When an O atom (of a hydroxyl; neighbours Zn at 2.02 Å (which has 4 O), Ga at 2.16 Å (5 O), In at 2.32 Å (6 O); H at 0.991 Å; 0.99 Å from the defect) at interstitial H (charge +1; as a hydroxyl; nearest metals Zn at 2.4 Å, Zn at 2.5 Å, In at 2.6 Å, Ga at 2.9 Å and In at 3.0 Å) in non-crystalline InGaZnO4 formed by cooling at 3 kelvin per picosecond (spectral broadening 1 eV, measured ZnO peak used as the energy calibration standard) is calculated with r2SCAN with half a core hole (remark: not checked against measurements; a learned potential made the glass; includes a lasting rearrangement of the glass), the maximum cross-section σ_max of the 1st of 2 O K-edge absorption peaks is 1.07 Mb and the O K-edge XANES peak height (absolute cross section, 2nd of 2 peaks) is 1.48 Mb.
When an O atom (neighbours Zn at 1.96 Å (which has 4 O), In at 2.02 Å (4 O), In at 2.12 Å (5 O)) in amorphous phase of In-Ga-Zn-O with 5:1:6 cation stoichiometry (quenched, defect-free, sample ID 3, 1 eV broadening applied, energy calibrant: measured ZnO peak) is calculated with r2SCAN with half a core hole (remark: not checked against measurements; a learned potential made the glass), the maximum cross-section σ_max of the 1st of 5 O K-edge absorption peaks is 1.06 Mb, the O K-edge XANES peak height (absolute cross section, 2nd of 5 peaks) is 0.66 Mb, the photoabsorption cross-section σ at the 3rd of 5 O K-edge peaks is 0.73 Mb, the O K-edge NEXAFS peak height (absolute cross section, 4th of 5 peaks) is 0.81 Mb and the O K-edge NEXAFS peak height (absolute cross section, 5th of 5 peaks) is 0.50 Mb.
When an O atom (neighbours In at 2.07 Å (which has 6 O), In at 2.09 Å (6 O), In at 2.12 Å (5 O)) in amorphous phase of In-Ga-Zn-O with 1:2:1 cation stoichiometry (quenched, defect-free, sample ID 1, 1 eV broadening applied, energy calibrant: measured ZnO peak) is calculated with r2SCAN with half a core hole (remark: not checked against measurements; a learned potential made the glass), the maximum cross-section σ_max of the 1st of 3 O K-edge absorption peaks is 1.10 Mb, the O K-edge XANES peak height (absolute cross section, 2nd of 3 peaks) is 1.02 Mb and the photoabsorption cross-section σ at the 3rd of 3 O K-edge peaks is 0.48 Mb.
When an O atom (neighbours In at 2.12 Å (which has 6 O), In at 2.17 Å (5 O), In at 2.26 Å (6 O), In at 2.27 Å (5 O); 2.76 Å from the defect) at an O vacancy (charge +2; the missing O was bonded to 2 In and 1 Ga; nearest metals In at 2.4 Å, In at 2.5 Å, Ga at 3.0 Å, In at 3.2 Å and Ga at 3.4 Å) in amorphous In-Ga oxide (In:Ga = 3:1) (1 eV broadening, energy scale calibrated to ZnO's measured peak) is calculated with LAK with a full core hole on r2SCAN geometries (remark: not checked against measurements; a learned potential made the glass), the maximum cross-section σ_max of the 1st of 2 O K-edge absorption peaks is 1.16 Mb and the O K-edge XANES peak height (absolute cross section, 2nd of 2 peaks) is 0.88 Mb.
When an O atom (neighbours Zn at 1.94 Å (which has 5 O), In at 2.10 Å (6 O), In at 2.19 Å (6 O), In at 2.27 Å (6 O)) in amorphous In-Ga-Zn oxide (In:Ga:Zn = 4:1:1) (defect-free, quenched sample 4, 1 eV broadening, energy scale calibrated to ZnO's measured peak) is calculated with r2SCAN with half a core hole (remark: not checked against measurements; a learned potential made the glass), the maximum cross-section σ_max of the 1st of 2 O K-edge absorption peaks is 0.83 Mb and the O K-edge XANES peak height (absolute cross section, 2nd of 2 peaks) is 1.22 Mb.
We ran r2SCAN with half a core hole on an O atom (neighbours Ga at 1.83 Å (which has 4 O), Ga at 1.92 Å (5 O), Ga at 1.93 Å (4 O)) in Ga2O3 (amorphous) (quenched, defect-free, sample ID 2, 1 eV broadening applied, energy calibrant: measured ZnO peak) (remark: not checked against measurements; a learned potential made the glass) and found that its maximum cross-section σ_max of the 1st of 4 O K-edge absorption peaks is 0.91 Mb, its O K-edge XANES peak height (absolute cross section, 2nd of 4 peaks) is 0.92 Mb, its photoabsorption cross-section σ at the 3rd of 4 O K-edge peaks is 1.30 Mb and its O K-edge NEXAFS peak height (absolute cross section, 4th of 4 peaks) is 0.61 Mb.
We ran r2SCAN with half a core hole on an O atom (neighbours Ga at 1.84 Å (which has 4 O), In at 2.12 Å (5 O), In at 2.15 Å (6 O)) in amorphous phase of In-Ga-Zn-O with 3:1:1 cation stoichiometry (quenched, defect-free, sample ID 2, 1 eV broadening applied, energy calibrant: measured ZnO peak) (remark: not checked against measurements; a learned potential made the glass) and found that its maximum cross-section σ_max of the 1st of 4 O K-edge absorption peaks is 1.05 Mb, its O K-edge XANES peak height (absolute cross section, 2nd of 4 peaks) is 0.99 Mb, its photoabsorption cross-section σ at the 3rd of 4 O K-edge peaks is 0.75 Mb and its O K-edge NEXAFS peak height (absolute cross section, 4th of 4 peaks) is 0.51 Mb.
We ran r2SCAN with a full core hole on an O atom (of a hydroxyl; neighbours Zn at 2.06 Å (which has 4 O), In at 2.28 Å (6 O), In at 2.29 Å (6 O); H at 0.972 Å; 0.97 Å from the defect) at interstitial H (charge +1; as a hydroxyl; nearest metals Zn at 2.5 Å, In at 2.6 Å, In at 2.6 Å, Zn at 2.6 Å and Zn at 2.9 Å) in indium zinc oxide (amorphous, 1 In per 1 Zn) (spectral broadening 1 eV, measured ZnO peak used as the energy calibration standard) (remark: not checked against measurements; a learned potential made the glass; includes a lasting rearrangement of the glass) and found that its maximum cross-section σ_max of the 1st of 2 O K-edge absorption peaks is 1.45 Mb and its O K-edge XANES peak height (absolute cross section, 2nd of 2 peaks) is 1.01 Mb.